DFT results

[r²SCAN-D4] ATS-structured SiO2 at a temperature of 305 K and a pressure of 8 bar, 10% CF4/N2 mixture, pressure swing down to 0.02 bar: cyclic adsorption capacity = 0.827 mmol/g, desorption percentage = 88.4 %